Compound	Case	Theory	Remark	Result
amorphous InGaZnO_x (In/Ga/Zn molar ratio 2/2/1)	In atom (bonded to 5 O at 2.04 to 2.61 Å), defect-free, quenched sample 4	r2SCAN with semicore states	such values missed their lab check, which had only other elements; a learned potential made the glass	¹¹⁵In quadrupolar coupling constant C_Q -267 MHz
amorphous InGaZnO_x (In/Ga/Zn molar ratio 10/1/1)	In atom (bonded to 6 O at 2.14 to 2.36 Å), defect-free, quenched sample 3	r2SCAN	such values missed their lab check, which had only other elements; a learned potential made the glass	¹¹⁵In quadrupolar coupling constant C_Q -155 MHz; asymmetry parameter of the nuclear quadrupole interaction 0.60
amorphous In-Ga-Zn oxide (In:Ga:Zn = 5:1:3)	In atom (bonded to 6 O at 2.07 to 2.41 Å), defect-free, quenched sample 4	LAK on r2SCAN geometries	such values missed their lab check, which had only other elements; a learned potential made the glass	¹¹⁵In quadrupolar coupling constant C_Q -164 MHz
amorphous InGaZnO_x (In/Ga/Zn molar ratio 4/1/1)	In atom (bonded to 5 O; to 6 O without the defect; 2.61 Å from the defect) at an O vacancy (charge 0; the missing O was bonded to 4 In; nearest metals In at 1.6 Å, In at 2.0 Å, In at 2.2 Å, In at 2.6 Å and Ga at 3.7 Å)	HSE06 on r2SCAN geometries	such values missed their lab check, which had only other elements; a learned potential made the glass; it may ionize in a larger cell	¹¹⁵In quadrupolar coupling constant C_Q -146 MHz
low-density non-crystalline InGaZnO4 (mass density 5.24 g/cm³)	In atom (bonded to 6 O at 2.13 to 2.37 Å), defect-free, quenched sample 8	r2SCAN with semicore states	such values missed their lab check, which had only other elements; a learned potential made the glass	¹¹⁵In quadrupolar coupling constant C_Q 158 MHz
amorphous In-Ga-Zn oxide (In:Ga:Zn = 2:1:1)	In atom (bonded to 5 O; 3.89 Å from the defect) at interstitial H (charge -1; as H on metal; nearest metals Ga at 1.8 Å, In at 2.1 Å, Zn at 2.6 Å, Zn at 2.7 Å and In at 3.0 Å)	HSE06 on r2SCAN geometries	such values missed their lab check, which had only other elements; a learned potential made the glass; usually not the lowest form at this charge	¹¹⁵In quadrupolar coupling constant C_Q 318 MHz
amorphous In-Ga-Zn oxide (In:Ga:Zn = 1:3:6)	In atom (bonded to 5 O; 3.29 Å from the defect) at interstitial H (charge -1; as H on metal; nearest metals Ga at 1.6 Å, Ga at 2.3 Å, Zn at 2.6 Å, Zn at 3.1 Å and Zn at 3.3 Å)	LAK on r2SCAN geometries	such values missed their lab check, which had only other elements; a learned potential made the glass; usually not the lowest form at this charge	¹¹⁵In quadrupolar coupling constant C_Q 179 MHz
amorphous In-Zn oxide (In:Zn = 2:1)	In atom (bonded to 4 O; 3.65 Å from the defect) at interstitial H (charge -1; as H on metal; nearest metals In at 1.8 Å, In at 1.9 Å, Zn at 2.9 Å, In at 3.0 Å and Zn at 3.4 Å)	r2SCAN	such values missed their lab check, which had only other elements; a learned potential made the glass; usually not the lowest form at this charge	¹¹⁵In quadrupolar coupling constant C_Q -205 MHz; asymmetry parameter of the nuclear quadrupole interaction 0.25
amorphous oxide of In and Ga in the atomic ratio 2:1	In atom (bonded to 5 O and 1 H; to 6 O without the defect; 1.97 Å from the defect) at an O vacancy holding one H (charge +1; as H on metal; the missing O was bonded to 2 In and 1 Ga; nearest metals In at 1.9 Å, In at 2.1 Å, Ga at 2.6 Å, Ga at 3.1 Å and Ga at 3.3 Å)	HSE06 on r2SCAN geometries	such values missed their lab check, which had only other elements; a learned potential made the glass; the sign means little, as η is near 1	¹¹⁵In quadrupolar coupling constant C_Q 206 MHz
amorphous InGaZnO_x (In/Ga/Zn molar ratio 1/3/2)	In atom (with a share of the trapped electrons; neighbours O at 2.20, 2.27 and 2.35 Å; nearest metal Zn at 2.88 Å; 3.05 Å from the defect) at interstitial H (charge -1; as a hydroxyl; nearest metals Ga at 2.4 Å, Zn at 2.5 Å, In at 3.1 Å, Ga at 3.4 Å and Zn at 3.7 Å)	r2SCAN	such values missed their lab check, which had only other elements; a learned potential made the glass; it may ionize in a larger cell; metals trap two of the electrons, and in HSE06 such forms are almost never as stable as charge +1	¹¹⁵In quadrupolar coupling constant C_Q 314 MHz; asymmetry parameter of the nuclear quadrupole interaction 0.50
amorphous InGaZnO_x (In/Ga/Zn molar ratio 1/1/2)	In atom (bonded to 6 O; 3.99 Å from the defect) at an O vacancy holding two H (charge +2; as one H on metal and a hydroxyl; the missing O was bonded to 2 In and 2 Zn; nearest metals Zn at 1.8 Å, In at 2.1 Å, In at 2.4 Å, Zn at 3.0 Å and Ga at 3.4 Å)	r2SCAN	such values missed their lab check, which had only other elements; a learned potential made the glass	¹¹⁵In quadrupolar coupling constant C_Q 312 MHz; asymmetry parameter of the nuclear quadrupole interaction 0.41
amorphous InGaZnO_x (In/Ga/Zn molar ratio 3/1/2)	In atom (bonded to 5 O and 1 H; to 6 O without the defect; 2.35 Å from the defect) at an O vacancy holding one H (charge -1; as H on metal; the missing O was bonded to 2 In and 1 Ga; nearest metals Ga at 1.8 Å, In at 2.2 Å, In at 2.4 Å, Ga at 3.4 Å and Zn at 3.5 Å)	r2SCAN	such values missed their lab check, which had only other elements; a learned potential made the glass; it may ionize in a larger cell; metals trap two of the electrons, and in HSE06 such forms are almost never as stable as charge +1	¹¹⁵In quadrupolar coupling constant C_Q -221 MHz; asymmetry parameter of the nuclear quadrupole interaction 0.15
amorphous oxide of In and Zn in the atomic ratio 1:3	In atom (bonded to 5 O; 3.90 Å from the defect) at an O vacancy (charge +2; the missing O was bonded to 2 In and 2 Zn; nearest metals In at 2.2 Å, Zn at 2.5 Å, Zn at 2.5 Å, In at 2.7 Å and In at 3.2 Å)	HSE06 on r2SCAN geometries	such values missed their lab check, which had only other elements; a learned potential made the glass	¹¹⁵In quadrupolar coupling constant C_Q -90 MHz
amorphous In-Ga-Zn oxide (In:Ga:Zn = 3:1:1)	In atom (neighbours O at 2.10, 2.12, 2.13, 2.20 and 2.23 Å; nearest metal Zn at 2.87 Å; 2.47 Å from the defect) at interstitial H (charge +1; as a hydroxyl; nearest metals In at 2.5 Å, Zn at 2.6 Å, In at 2.8 Å, In at 2.8 Å and Zn at 2.8 Å)	HSE06 on r2SCAN geometries	such values missed their lab check, which had only other elements; a learned potential made the glass; includes a lasting rearrangement of the glass	¹¹⁵In quadrupolar coupling constant C_Q 330 MHz; asymmetry parameter of the nuclear quadrupole interaction 0.35
amorphous InGaZnO_x (In/Ga/Zn molar ratio 4/2/3)	In atom (bonded to 5 O; 3.80 Å from the defect) at interstitial H (charge -1; as a hydroxyl; nearest metals Zn at 2.4 Å, Zn at 2.4 Å, Ga at 2.5 Å, Zn at 2.6 Å and Ga at 2.8 Å)	HSE06 on r2SCAN geometries	such values missed their lab check, which had only other elements; a learned potential made the glass; it may ionize in a larger cell; metals trap two of the electrons, and in HSE06 such forms are almost never as stable as charge +1	¹¹⁵In quadrupolar coupling constant C_Q 91 MHz
amorphous oxide of In and Ga in the atomic ratio 1:5	In atom (bonded to 5 O; 3.94 Å from the defect) at an O vacancy holding one H (charge +1; as H on metal; the missing O was bonded to 3 Ga; nearest metals Ga at 1.8 Å, Ga at 2.2 Å, Ga at 2.3 Å, Ga at 2.8 Å and Ga at 3.4 Å)	HSE06 on r2SCAN geometries	such values missed their lab check, which had only other elements; a learned potential made the glass	¹¹⁵In quadrupolar coupling constant C_Q -322 MHz
amorphous oxide of In and Zn in the atomic ratio 1:1	In atom (bonded to 5 O at 2.08 to 2.33 Å), defect-free, quenched sample 3	HSE06 on r2SCAN geometries	such values missed their lab check, which had only other elements; a learned potential made the glass; the sign means little, as η is near 1	¹¹⁵In quadrupolar coupling constant C_Q -301 MHz
amorphous oxide of In and Ga in the atomic ratio 3:1	In atom (bonded to 5 O and 1 H; to 6 O without the defect; 2.20 Å from the defect) at an O vacancy holding two H (charge +2; as one H on metal and a hydroxyl; the missing O was bonded to 1 In and 2 Ga; nearest metals Ga at 1.7 Å, Ga at 2.2 Å, In at 2.4 Å, In at 3.2 Å and Ga at 3.4 Å)	r2SCAN	such values missed their lab check, which had only other elements; a learned potential made the glass; includes a lasting rearrangement of the glass	¹¹⁵In quadrupolar coupling constant C_Q 251 MHz; asymmetry parameter of the nuclear quadrupole interaction 0.72
amorphous oxide of In and Zn in the atomic ratio 5:1	In atom (bonded to 6 O; 3.00 Å from the defect) at interstitial H (charge +1; as a hydroxyl; nearest metals In at 2.5 Å, In at 2.6 Å, In at 2.7 Å, In at 2.9 Å and In at 3.0 Å)	LAK on r2SCAN geometries	such values missed their lab check, which had only other elements; a learned potential made the glass	¹¹⁵In quadrupolar coupling constant C_Q 164 MHz
amorphous InGaZnO_x (In/Ga/Zn molar ratio 3/2/1)	In atom (bonded to 4 O; 2.67 Å from the defect) at interstitial H (charge -1; as H on metal; nearest metals Ga at 1.6 Å, In at 2.5 Å, In at 2.7 Å, Ga at 3.2 Å and Ga at 3.3 Å)	LAK on r2SCAN geometries	such values missed their lab check, which had only other elements; a learned potential made the glass; usually not the lowest form at this charge; includes a lasting rearrangement of the glass; the sign means little, as η is near 1	¹¹⁵In quadrupolar coupling constant C_Q 206 MHz
amorphous-phase In2O3	In atom (bonded to 5 O; 3.98 Å from the defect) at interstitial H (charge +1; as a hydroxyl; nearest metals In at 2.6 Å, In at 2.8 Å, In at 2.9 Å, In at 3.2 Å and In at 3.3 Å)	LAK on r2SCAN geometries	such values missed their lab check, which had only other elements; a learned potential made the glass	¹¹⁵In quadrupolar coupling constant C_Q 260 MHz
amorphous oxide of In and Ga in the atomic ratio 1:1	In atom (bonded to 5 O; to 6 O without the defect; 3.05 Å from the defect) at an O vacancy holding one H (charge -1; as H on metal; the missing O was bonded to 3 In and 1 Ga; nearest metals Ga at 1.7 Å, In at 1.8 Å, In at 2.5 Å, Ga at 3.6 Å and Ga at 3.7 Å)	LAK on r2SCAN geometries	such values missed their lab check, which had only other elements; a learned potential made the glass; metals trap two of the electrons, and in HSE06 such forms are almost never as stable as charge +1	¹¹⁵In quadrupolar coupling constant C_Q -176 MHz
amorphous InGaZnO_x (In/Ga/Zn molar ratio 1/4/1)	In atom (bonded to 5 O; to 6 O without the defect; 2.50 Å from the defect) at an O vacancy holding one H (charge +1; as H on metal; the missing O was bonded to 1 In and 2 Ga; nearest metals Ga at 1.9 Å, In at 2.5 Å, Ga at 2.9 Å, Ga at 2.9 Å and Ga at 3.3 Å)	HSE06 on r2SCAN geometries	such values missed their lab check, which had only other elements; a learned potential made the glass	¹¹⁵In quadrupolar coupling constant C_Q 285 MHz